Q: What does ωB97X-D3(BJ) give for gaseous (SiCl3)2O⁺ (doublet, cation of: hexachlorodisiloxane)?
A: The spin population (Hirshfeld) of each silicon atom is 0.01 and the O Hirshfeld spin population is 0.00.